## Ta6Mo5Co (space group Immm), (001) surface, 13.5 Å slab
r²SCAN results
vacuum work function: 4.7 eV